According to r2SCAN+rVV10//rev-vdW-DF2, solid Ru(C5Me5)(C11H11) (C11H11 has SMILES Cc1ccc(C)[c-]2cccc12) (molecular crystal, space group P21/c, 4 formula units per primitive cell) (remark: the same calculation in rev-vdW-DF2 missed its lab check on differences between like compounds) has a static sublimation energy (no vibrations) of 128.2 kJ/mol and a sublimation enthalpy at 298 K (estimated as the static energy minus 2RT) of 123.2 kJ/mol.

According to r2SCAN-D4//rev-vdW-DF2, solid Zn(C14H24N)(Et) (C14H24N has SMILES Cc1c(C)c(C)[c-](CCCN(C)C)c1C) (molecular crystal, space group Pna21, 4 formula units per primitive cell) (remark: the same calculation in rev-vdW-DF2 missed its lab check on differences between like compounds; the molecule's bonding changes as it leaves the crystal) has a static sublimation energy (no vibrations) of 109.2 kJ/mol, a sublimation enthalpy at 298 K (estimated as the static energy minus 2RT) of 104.2 kJ/mol and a D4 dispersion part of the static sublimation energy of 66.7 kJ/mol.

At the rev-vdW-DF2 level, solid Ru(tfac)2(CO)2 (molecular crystal, space group P-1, 2 formula units per primitive cell, an ordered model of a disordered crystal) (remark: this method missed its lab check on differences between like compounds; this functional's sublimation energies depend on the pseudopotentials) shows a static sublimation energy (no vibrations) of 104.9 kJ/mol, a sublimation enthalpy at 298 K of 99.8 kJ/mol, an energy to separate the crystal into unrelaxed molecules of 109.3 kJ/mol and an energy change of a free molecule on relaxing from its shape in the crystal of -4.3 kJ/mol.

At the r2SCAN+rVV10//rev-vdW-DF2 level, solid Mo(C5H5)(allyl)(CO)2 (molecular crystal, space group P21/c, 8 formula units per primitive cell, hypothetical packing copied from the Cr analogue, an ordered model of a disordered crystal) (remark: the same calculation in rev-vdW-DF2 missed its lab check on differences between like compounds) shows a static sublimation energy (no vibrations) of 99.0 kJ/mol and a sublimation enthalpy at 298 K (estimated as the static energy minus 2RT) of 94.0 kJ/mol.

At the r2SCAN+rVV10//rev-vdW-DF2 level, solid Ta(C8H5F3NO)(OiPr)4 (C8H5F3NO has SMILES [O-]C(=Cc1ccccn1)C(F)(F)F) (molecular crystal, space group P21/c, 4 formula units per primitive cell, hypothetical packing copied from the Nb analogue) (remark: the same calculation in rev-vdW-DF2 missed its lab check on differences between like compounds) shows a static sublimation energy (no vibrations) of 148.5 kJ/mol and a sublimation enthalpy at 298 K (estimated as the static energy minus 2RT) of 143.5 kJ/mol.

At the PBE0-D4//rev-vdW-DF2 level, the solid phase of Ru(GeCl3)2(CO)4 (molecular crystal, space group P21, 4 formula units per primitive cell) (remark: the same calculation in rev-vdW-DF2 missed its lab check on differences between like compounds) shows a static sublimation energy (no vibrations) of 113.1 kJ/mol, a sublimation enthalpy at 298 K (estimated as the static energy minus 2RT) of 108.2 kJ/mol and a D4 dispersion part of the static sublimation energy of 111.9 kJ/mol.

According to PBE0-D4//rev-vdW-DF2, solid Sc(C5Me5)2(allyl) (molecular crystal, space group I-4, 4 formula units per primitive cell, hypothetical packing copied from the Lu analogue) (remark: the same calculation in rev-vdW-DF2 missed its lab check on differences between like compounds) has a static sublimation energy (no vibrations) of 105.1 kJ/mol, a sublimation enthalpy at 298 K (estimated as the static energy minus 2RT) of 100.1 kJ/mol and a D4 dispersion part of the static sublimation energy of 121.3 kJ/mol.

According to r2SCAN-D4//rev-vdW-DF2, solid In(C17H30N3)(Me)2 (C17H30N3 has SMILES C1CCC(N=C([N-]C2CCCCC2)N2CCCC2)CC1) (molecular crystal, space group Pbcn, 4 formula units per primitive cell, hypothetical packing copied from the Al analogue) (remark: the same calculation in rev-vdW-DF2 missed its lab check on differences between like compounds; the real compound may be bridged, and far less volatile) has a static sublimation energy (no vibrations) of 131.6 kJ/mol, a sublimation enthalpy at 298 K (estimated as the static energy minus 2RT) of 126.6 kJ/mol and a D4 dispersion part of the static sublimation energy of 92.0 kJ/mol.